First-principles data

Formula & Space group & Method & Result \\
\hline
CoAlSi6 & R-3 & HSE06 & theoretical smallest direct band-gap energy E_g,dir 0.36 eV \\
AcAs & Fm-3m & r2SCANh & theoretical smallest direct band-gap energy E_g,dir 0.95 eV; theoretical E_g (with SOC) 0.56 eV; mass per unit volume 7.50 g/cm3 \\
Zn3SiAs2Se2 & P-4m2 & HSE06 & theoretical smallest direct band-gap energy E_g,dir 1.38 eV; theoretical E_g (with SOC) 1.27 eV \\
SrLa2Se4 & I-42d & HSE06 & theoretical smallest direct band-gap energy E_g,dir 2.65 eV; mass per unit volume 5.94 g/cm3; signed distance to the hull of all other phases (positive above) -5 meV per atom \\
In4TeSe2 & Pnnm & HSE06 & theoretical smallest direct band-gap energy E_g,dir 0.10 eV \\
LuY2ScGa2Sb2O14 & C2/m & r2SCAN & theoretical smallest direct band-gap energy E_g,dir 3.51 eV \\
KGaO2 (potassium metagallate) & I-42d & r2SCAN & theoretical smallest direct band-gap energy E_g,dir 3.76 eV \\
Pb3LaTiNb3O14 & P1 & HSE06 & theoretical smallest direct band-gap energy E_g,dir 2.81 eV; theoretical E_g (with SOC) 2.73 eV \\